DFT results

[HSE06 hybrid DFT] β-silicon nitride (P63/m), complex of magnesium incorporated on the silicon sublattice and phosphorus incorporated on the silicon sublattice, charge +1, spin 1, about C1 symmetry, nucleus: Mg with 4 N at 1.91 to 1.98 Å, part of the defect, 1.98 Å from the atom with the most spin (remark: the isotropic part lacks core polarization): principal ²⁵Mg hyperfine value (smallest in size) = 3.09 MHz, principal ²⁵Mg hyperfine value (middle in size) = 3.20 MHz, principal ²⁵Mg hyperfine value (largest in size) = 3.48 MHz